First-principles data

[r2SCAN+rVV10] C7H5CuN6S (space group #14): linear pressure coefficient of Eg = -0.2 meV/GPa, calculated slope of Eg versus the natural logarithm of volume = 0.00 eV, calculated slope of the minimum direct gap vs. ln(V/V0) = -0.30 eV, bulk modulus = 17.3 GPa
[DFT (r2SCAN)] Sc11Ge10 (space group #139): Sc 3d contribution to N(EF) in states per eV per Sc atom = 0.78, Ge 4s contribution to N(EF) in states per eV per Ge atom = 0.011, Ge 4p contribution to N(EF) in states per eV per Ge atom = 0.14
[DFT (r2SCAN)] GdMn2Ge2 (space group I4/mmm): single-crystal elastic constant C11 = 149 GPa, single-crystal elastic constant C12 = 42.7 GPa, single-crystal elastic constant C13 = 51.2 GPa, single-crystal elastic constant C33 = 152 GPa, single-crystal elastic constant C44 = 52.4 GPa, single-crystal elastic constant C66 = 54.5 GPa
[DFT (r2SCAN)] AlBC (space group P-6m2): reflectivity at 450 nm = 58 %, reflectivity at 550 nm = 53 %, reflectivity at 633 nm = 53 %, reflectivity at 650 nm = 53 %
[r2SCAN+rVV10] Th4GeAsTe2 (space group #10): Th 6d PDOS per atom integrated over occupied states = 2.8, Th 5f PDOS per atom integrated over occupied states = 0.5, Th 5f-band center vs. EF (occupied states) = -1.86 eV, Ge 4s PDOS per atom integrated over occupied states = 1.2, Ge 4s-band center vs. EF (occupied states) = -8.49 eV, Ge 4p PDOS per atom integrated over occupied states = 2.9
[DFT (r2SCAN)] Y10Ge3Te3 (space group #189): bulk modulus B = 70 GPa
[DFT (r2SCAN)] Fe2Co3Pt3 (space group #47): volume per atom = 13.1 Å³/atom
[r2SCAN+rVV10] CsKPuCl6 (space group #163): formation energy = -2.25 eV/atom
[r2SCAN+rVV10] SiNCl (space group #29): in-plane electron effective mass = 0.77 m0, density of states effective mass for electrons = 0.83 m0, effective DOS Nc (T = 300 K) = 1.9e+19 cm⁻³, splitting between the lowest and second-lowest conduction bands = 0.34 eV, effective hole mass = 3.9 m0, in-plane hole effective mass m*h,∥ = 4.6 m0
[r2SCAN+rVV10 shifted to the HSE06 gap] KNBr (space group C2/m): 589 nm refractive index for polarization 33° off the c-axis = 1.55, real part of the refractive index for E ∥ b at 589 nm = 1.56, index of refraction at 34° to the a-axis for a wavelength of 589 nm = 1.61
[DFT (r2SCAN)] Ca2Ru2Ga2C (space group #12): absolute value of eQV_zz/h at the ruthenium nucleus = 66.1 MHz, highest Ru NQR frequency = 18.6 MHz, EFG Vzz (Ga) = 5.97 ×10²¹ V/m², asymmetry parameter η of the Ga EFG tensor = 0.70, absolute value of eQV_zz/h at the gallium nucleus = 24.7 MHz, highest Ga NQR frequency = 13.3 MHz
[DFT (r2SCAN)] Sr2Pd4Al3 (space group #64): real dielectric function ε1(633 nm) = -6.6, imaginary relative permittivity (2nk) at 633 nm = 12
[r2SCAN + spin-orbit coupling] Rb3K3Se4S2 (space group #189): valence-band spin-splitting energy = 0.00 meV, CB spin splitting = 0.00 meV
[DFT (r2SCAN)] NiZrSe2 (space group #10): real dielectric function ε1(633 nm) = 6.0, imaginary relative permittivity (2nk) at 633 nm = 14
[DFT (r2SCAN)] Ag2MnGeS4 (space group #121): effective mass of conduction electrons within the a–b plane = 0.32 m0, electron effective mass along the c axis = 0.39 m0
[DFT (r2SCAN)] Y6ON5 (space group #12): bulk modulus B = 169 GPa